Simulation summary

Within PW91, 4H-SiC (+2.4% strain along the [1-100] axis, no transverse cell relaxation) is found to have a calculated band gap E_g of 2.1 eV. In the lab, unstrained SiC (4H, P63mc) shows a band gap of 3.23 eV (approximate).